DFT results

sinoite (Si2N2O), Co replacing Si (Co(Si)), charge -1, spin 2, about C1 symmetry, nucleus: Co with 1 O at 1.79 Å and 3 N at 1.88 Å, part of the defect and with the most spin by r2SCAN on HSE06 geometries → net spin on the atom (in its Voronoi cell) 2.939 electrons
hexagonal Al1 N1 (No. 186), N interstitial at the (a+c)-type threading dislocation of mixed character, Burgers vector b = 1/3⟨11-23⟩, ξ ∥ [0001], glide plane (1-100), most stable core structure found, defect spacing of 10.0 Å along the dislocation line by r2SCAN (remark: this method missed its lab check in Si; the core shifts or is rebuilt, so it depends on the defects' spacing; may not be converged with the cell's size) → binding energy to the dislocation (positive if they attract, Fermi level 0.9 eV above the valence band) 3.77 eV, binding energy to the dislocation (positive if they attract, Fermi level 3.58 eV above the valence band) 5.22 eV
alpha-cristobalite SiO2 (101) surface carrying 4.9 × 10¹⁴ single silanols/cm², band of the O-H stretch of hydrogen-bonded OH bonded to Al and Si (one mode per cell) at the reacting site after the step O-SiMe3* + AlCl3 → O-AlCl2* + SiMe3Cl (earlier: SiMe3(NMe2) binds at O-H and loses NMe2 as HNMe2), simulation cell of 1.6 nm² by r2SCAN+rVV10 (remark: not checked against measurements; the product may have lower forms) → infrared intensity (per cell, field normal to the surface) 1.3 km/mol
ZB GaAs, Ga–Si defect pair (Ga(As)–Si(As)), charge -1, atom: As with 4 Ga at 2.42 to 2.46 Å, 4.0 Å from the defect by r2SCAN ΔSCF (remark: such values missed their lab check; one k-point can split like atoms by about 0.3 eV) → core-level As 3d binding-energy shift (relative to the perfect crystal) -0.41 eV, initial-state part of the As 3d shift (relative to the perfect crystal) -0.39 eV, final-state (screening) part of the As 3d shift (relative to the perfect crystal) -0.02 eV
cubic Mo (No. 229), [01-1]-oriented step edge, as found on vicinal surfaces inclined toward (111), on the (211) face, single-layer height, without reconstruction by LDA on rescaled PBEsol geometries (remark: not checked against measurements; not converged with the slab's thickness or the k-mesh; not resolved from the numerical error) → step-step repulsion coefficient A (in an energy per length of A/w² for terraces of width w) -391 meV Å
In-Zn-O in the amorphous phase (In:Zn at. ratio 1:3), Zn atom (bonded to 4 O; 3.10 Å from the defect) at interstitial H (charge -1; as H on metal; nearest metals Zn at 1.6 Å, In at 1.9 Å, Zn at 2.7 Å, Zn at 3.0 Å and Zn at 3.1 Å) by r2SCAN (remark: such values missed their lab check; a learned potential made the glass; usually not the lowest form at this charge; the sign means little, as η is near 1) → quadrupole coupling C_Q of ⁶⁷Zn -11.5 MHz, field-gradient asymmetry η 0.91
In-Ga-O in the amorphous phase (In:Ga at. ratio 1:1), O atom (neighbours Ga at 1.94 Å (which has 3 O), In at 2.13 Å (5 O), In at 2.17 Å (6 O); 2.64 Å from the defect) at an O vacancy holding one H (charge -1; as H on metal; the missing O was bonded to 2 In and 2 Ga; nearest metals Ga at 1.9 Å, In at 2.1 Å, In at 2.2 Å, Ga at 2.3 Å and Ga at 3.6 Å) by LAK ΔSCF on r2SCAN geometries (remark: not checked against measurements; a learned potential made the glass; metals trap two of the electrons, and in HSE06 such forms are almost never as stable as charge +1; without the cell's charged background, about 0.2 eV higher per unit of positive charge) → core-level O 1s binding-energy shift (relative to its element's mean in the defect-free film) -1.20 eV
β-Si3N4(10-10) surface without terminating groups, etch step SF6(g) → F (on 1 Si) + SF5 (near the surface, with no covalent bond to it), with the surface's N-Si and N-Si parted (SF6 breaking its S-F bond), in-plane cell area of 1.32 nm² by r2SCAN+rVV10 → zero-point correction to the adsorption energy before reaction 0.01 eV, zero-point correction to the reaction energy (from the separated reactants to the product) -0.08 eV
amorphous Ga2O3, O atom (bonded to 3 Ga; 2.65 Å from the defect) at an O vacancy with one H 3.0 Å away (charge -1; as H on metal; the missing O was bonded to 3 Ga; the metals nearest to the vacant site are Ga at 1.0 Å, Ga at 1.8 Å, Ga at 2.5 Å, Ga at 3.0 Å and Ga at 3.2 Å) by HSE06 on r2SCAN geometries (remark: such values missed their lab check; a learned potential made the glass; metals trap two of the electrons; includes a lasting rearrangement of the glass) → quadrupole coupling C_Q of ¹⁷O 3.64 MHz
cubic CeO2, interstitial Au (Au(i)), each chemical potential set to the energy per atom of the pure element by rev-vdW-DF2 with HSE06 band edges (remark: a lower state may be missing; not checked against measurements) → formation energy with Fermi level in mid gap 4.49 eV, most stable charge with Fermi level in mid gap 1 e
In-Zn-O in the amorphous phase (In:Zn at. ratio 1:1), Zn atom (bonded to 3 O; to 4 O without the defect; 1.85 Å from the defect) at an O vacancy with one H 2.3 Å away (charge -1; as H on metal; the missing O was bonded to 1 In and 3 Zn; the metals nearest to the vacant site are In at 1.5 Å, Zn at 1.7 Å, Zn at 1.9 Å, Zn at 2.4 Å and Zn at 3.4 Å) by LAK on r2SCAN geometries (remark: such values missed their lab check; a learned potential made the glass; it may ionize in a larger cell; metals trap two of the electrons, and in HSE06 such forms are almost never as stable as charge +1) → quadrupole coupling C_Q of ⁶⁷Zn 21.6 MHz
In-Zn-O in the amorphous phase (In:Zn at. ratio 1:5), O atom (bonded to 1 In and 3 Zn; 2.54 Å from the defect) at an O vacancy holding one H (charge -1; as H on metal; the missing O was bonded to 1 In and 3 Zn; nearest metals Zn at 1.7 Å, Zn at 1.9 Å, In at 2.1 Å, Zn at 2.6 Å and Zn at 2.9 Å) by r2SCAN (remark: not checked against measurements; a learned potential made the glass; it may ionize in a larger cell; metals trap two of the electrons, and in HSE06 such forms are almost never as stable as charge +1; without the cell's charged background, about 0.2 eV higher per unit of positive charge; with the core hole its sign may differ) → initial-state O 1s binding-energy shift (relative to its element's mean in the defect-free film) -0.12 eV, initial-state O 1s binding-energy shift (relative to the same atom without the defect) -0.08 eV